| compound | case | functional | product ρλ of resistivity and mean free path (constant mean free path) [×10⁻¹⁶ Ω m²] |
|---|---|---|---|
| cubic perovskite SrNbO₃ | relaxed using the r2SCAN functional | HSE06 | 14.8 |